K2MnCr2Se6 (space group C2/m)
functional: HSE
calculated least direct gap: 0.73 eV

C20H18O (space group P-1)
functional: r2SCAN+rVV10
field gradient Vzz (O): -16.4 ×10²¹ V/m²
field gradient's asymmetry (O): 0.19
quadrupole coupling size (O): 10.2 MHz
highest NQR line (O): 3.03 MHz

Ta2Pd6Pt (space group C2/m)
functional: r²SCAN
permittivity at 633 nm (ε1): 4.2
permittivity at 633 nm (ε2): 25

Li4VBr6F (space group Cm)
functional: r2SCAN+U+rVV10 shifted to the HSE06 gap
onset of direct absorption at 1 per μm: 2.87 eV
calculated onset above band gap: 0.04 eV
onset of direct absorption at 10 per μm: 4.62 eV
direct absorption at 589 nm: 0.00 per μm
efficiency of an ideal solar cell 0.5 μm thick by direct absorption: 4.5 %